## MgCdSe2 [Pna2_1]
the study of doping limits (r²SCAN, against HSE06's band edges) results
p-type dopability limit above the valence band edge: 0.07 eV
n-type Fermi-level pinning position below the conduction band edge: -0.49 eV
larger of the doping-limit offsets EC − E_lim(n) and E_lim(p) − EV: 0.07 eV

## TiSnO4 [Pmn2_1]
the study of doping limits (r²SCAN, against HSE06's band edges) results
p-type dopability limit above the valence band edge: 1.31 eV
n-type Fermi-level pinning position below the conduction band edge: -0.23 eV
lower of the two doping limits, each measured into the gap from its band edge: -0.23 eV

## CdZn4Se5 [I-4]
the study of doping limits (r²SCAN+rVV10, against HSE06's band edges) results
p-type dopability limit above the valence band edge: -0.43 eV
n-type Fermi-level pinning position below the conduction band edge: -0.16 eV

## Hf2ZrN4 [Pnma]
the study of doping limits (r²SCAN, against HSE06's band edges) results
p-type dopability limit above the valence band edge: 0.50 eV
n-type Fermi-level pinning position below the conduction band edge: -1.132 eV

## calcite-type GaBO3
the study of doping limits (r²SCAN, against HSE06's band edges) results
p-type dopability limit above the valence band edge: 1.11 eV
n-type Fermi-level pinning position below the conduction band edge: 0.47 eV

## Sn2O3 [R-3]
the study of doping limits (r²SCAN+rVV10, against HSE06's band edges) results
p-type dopability limit above the valence band edge: 0.37 eV

## Rb2WO4 [C2/m]
the study of doping limits (r²SCAN, against HSE06's band edges) results
p-type dopability limit above the valence band edge: 1.59 eV

## Hg2CdTe2S [Imm2]
the study of doping limits (r²SCAN+rVV10, against HSE06's band edges) results
p-type dopability limit above the valence band edge: -0.22 eV
n-type Fermi-level pinning position below the conduction band edge: -0.48 eV

## Ga3O3N [Ima2]
the study of doping limits (r²SCAN, against HSE06's band edges) results
p-type dopability limit above the valence band edge: 2.34 eV
n-type Fermi-level pinning position below the conduction band edge: -0.13 eV

## Ca2MgAsN [P21/m]
the study of doping limits (r²SCAN, against HSE06's band edges) results
p-type dopability limit above the valence band edge: -0.16 eV
n-type Fermi-level pinning position below the conduction band edge: -0.02 eV

## LuInO3 [Ibca]
the study of doping limits (r²SCAN, against HSE06's band edges) results
p-type dopability limit above the valence band edge: 0.69 eV

## β-MgMoO4
the study of doping limits (r²SCAN, against HSE06's band edges) results
p-type dopability limit above the valence band edge: 1.27 eV

## GaSiTe [P-3m1]
the study of doping limits (r²SCAN+rVV10, against HSE06's band edges) results
p-type dopability limit above the valence band edge: -0.48 eV
n-type Fermi-level pinning position below the conduction band edge: 0.25 eV

## CuZn2AlS4 [I-4]
the study of doping limits (r²SCAN, against HSE06's band edges) results
p-type dopability limit above the valence band edge: 0.43 eV
n-type Fermi-level pinning position below the conduction band edge: 1.10 eV
lower of the two doping limits, each measured into the gap from its band edge: 0.43 eV

## LaAs2P3 [P2_1/m]
the study of doping limits (r²SCAN, against HSE06's band edges) results
p-type dopability limit above the valence band edge: -0.46 eV

## Y2MgTe4 [Imma]
the study of doping limits (r²SCAN+rVV10, against HSE06's band edges) results
p-type dopability limit above the valence band edge: 0.46 eV
n-type Fermi-level pinning position below the conduction band edge: -0.28 eV
lower of the two doping limits, each measured into the gap from its band edge: -0.28 eV

## AgZnGaTe3 [I-42d]
the study of doping limits (r²SCAN, against HSE06's band edges) results
p-type dopability limit above the valence band edge: 0.10 eV
n-type Fermi-level pinning position below the conduction band edge: 0.52 eV
lower of the two doping limits, each measured into the gap from its band edge: 0.10 eV

## SrAlGeH [P3m1]
the study of doping limits (r²SCAN, against HSE06's band edges) results
p-type dopability limit above the valence band edge: 0.55 eV
n-type Fermi-level pinning position below the conduction band edge: -0.21 eV
larger of the doping-limit offsets EC − E_lim(n) and E_lim(p) − EV: 0.55 eV

## lithium niobate-type MgTiO3
the study of doping limits (r²SCAN, against HSE06's band edges) results
p-type dopability limit above the valence band edge: 2.25 eV
n-type Fermi-level pinning position below the conduction band edge: 0.531 eV

## ZnAlON [Pca2_1]
the study of doping limits (r²SCAN+rVV10, against HSE06's band edges) results
p-type dopability limit above the valence band edge: 1.97 eV

## BaZnO2 [Cmcm]
the study of doping limits (r²SCAN, against HSE06's band edges) results
p-type dopability limit above the valence band edge: 0.31 eV
n-type Fermi-level pinning position below the conduction band edge: 0.43 eV

## defect chalcopyrite ZnAl2Te4
the study of doping limits (r²SCAN, against HSE06's band edges) results
p-type dopability limit above the valence band edge: 0.53 eV
n-type Fermi-level pinning position below the conduction band edge: 0.642 eV

## tetragonal PbTiO3 [P4mm]
the study of doping limits (r²SCAN, against HSE06's band edges) results
p-type dopability limit above the valence band edge: 0.27 eV
n-type Fermi-level pinning position below the conduction band edge: 0.56 eV

## Mg2CdZnS4 [Pmn21]
the study of doping limits (r²SCAN, against HSE06's band edges) results
p-type dopability limit above the valence band edge: 0.21 eV
n-type Fermi-level pinning position below the conduction band edge: -0.07 eV